First-principles data

transition-state theory on r2SCAN+rVV10 run on non-crystalline GeS2, reaction Ge-S + H2S → Ge-SH + H-S of one molecule with one Ge-S bond, at one 2.22 Å bond picked as typical, with the attacked Ge bonded to 4 S, and the leaving S to 2 Ge at an angle of 106° to the bond (remark: not checked against measurements; a learned potential made the glass; no tunnelling or back reaction) finished: log10 of the pre-exponential factor in s⁻¹ at 900 °C, including the zero-point contribution = 12.7
transition-state theory on r2SCAN+rVV10 run on amorphous SiO_x network with stoichiometry x = 1.5 (represented by Si44O66), reaction Si-Si + H2 → Si-H + H-Si of one molecule with one Si-Si bond, at one 2.41 Å bond picked as typical, with the attacked Si bonded to 4 Si, and the leaving Si to 2 O and 2 Si at angles of 102°, 110° and 118° to the bond (remark: not checked against measurements; the glass is a bond-switching model; other bonds change too; no tunnelling or back reaction) finished: log10 of the pre-exponential factor in s⁻¹ at 900 °C, including the zero-point contribution = 9.3
transition-state theory on r2SCAN+rVV10 run on SiOCN glass (H atomic fraction 11%, model stoichiometry Si40O40N18C10H14), reaction Si-O + H2S → Si-SH + H-O of one molecule with one Si-O bond, at one 1.62 Å bond picked as typical, with the attacked Si bonded to 3 O and 1 N, and the leaving O to 2 Si at an angle of 120° to the bond (remark: not checked against measurements; the glass is a bond-switching model; the attacked bond doesn't fully break; no tunnelling or back reaction) finished: log10 of the pre-exponential factor in s⁻¹ at 900 °C, including the zero-point contribution = 11.1
transition-state theory on r2SCAN+rVV10 run on borophosphosilicate glass (Si28B6P4O75, B:P:Si = 3:2:14), reaction P=O + HCl → P(Cl)-OH of one molecule with one P=O bond, at one 1.45 Å bond picked as typical, with the attacked P bonded to O at 1.45, O at 1.57, O at 1.57 and O at 1.58 Å, and the double bond's O to 1 P (remark: not checked against measurements; the glass is a bond-switching model; no tunnelling or back reaction) finished: log10 of the pre-exponential factor in s⁻¹ at 900 °C, including the zero-point contribution = 11.5
transition-state theory on r2SCAN+rVV10 run on amorphous GeSe, reaction Ge-Ge + HCl → Ge-Cl + H-Ge of one molecule with one Ge-Ge bond, at one 2.52 Å bond picked as typical, with the attacked Ge bonded to 4 Ge, and the leaving Ge to 2 Se and 2 Ge at angles of 85°, 114° and 120° to the bond (remark: not checked against measurements; a learned potential made the glass; other bonds change too; no tunnelling or back reaction) finished: log10 of the pre-exponential factor in s⁻¹ at 900 °C, including the zero-point contribution = 13.6
transition-state theory on r2SCAN+rVV10 run on a-SiCN:H (21 at.% H, Si46N32C26H28), reaction Si-H + HCl → Si-Cl + H2 of one molecule with one Si-H bond, at one 1.49 Å bond picked for a low transition state and for a low product, with the attacked Si bonded to 1 H, 2 N and 1 C, and the leaving H to 1 Si (remark: not checked against measurements; the glass is a bond-switching model; no tunnelling or back reaction) finished: log10 of the pre-exponential factor in s⁻¹ at 25 °C, including the zero-point contribution = 13.1, log10 of the pre-exponential factor in s⁻¹ at 400 °C, including the zero-point contribution = 13.0, log10 of the pre-exponential factor in s⁻¹ at 900 °C, including the zero-point contribution = 12.9
transition-state theory on r2SCAN+rVV10 run on silicon oxycarbide (amorphous, 9 at% C, 0 at% H, model formula Si42C10O64), reaction Si-C + CH3OH → Si-OCH3 + H-C of one molecule with one Si-C bond, at one 1.93 Å bond picked as typical, with the attacked Si bonded to 2 O and 2 C, and the leaving C to 4 Si at angles of 109°, 113° and 117° to the bond (remark: not checked against measurements; the glass is a bond-switching model; other bonds change too; includes the molecule's move from another atom, where it may react more easily; no tunnelling or back reaction) finished: log10 of the pre-exponential factor in s⁻¹ at 25 °C, including the zero-point contribution = 14.4, lg k at 400 °C (rate constant k in s⁻¹, reactant molecule already beside the bond) = -16.9, log10 of the pre-exponential factor in s⁻¹ at 400 °C, including the zero-point contribution = 13.2, lg k at 900 °C (rate constant k in s⁻¹, reactant molecule already beside the bond) = -4.5, log10 of the pre-exponential factor in s⁻¹ at 900 °C, including the zero-point contribution = 12.8
transition-state theory on r2SCAN+rVV10 run on amorphous SiO2 of low density, reaction Si-O + H2 → Si-H + H-O of one molecule with one Si-O bond, at one 1.61 Å bond picked as typical, with the attacked Si bonded to 4 O, and the leaving O to 2 Si at an angle of 125° to the bond (remark: not checked against measurements; the glass is a bond-switching model; leaves out any barrier to the bond's final parting; no tunnelling or back reaction) finished: log10 of the pre-exponential factor in s⁻¹ at 900 °C, including the zero-point contribution = 11.0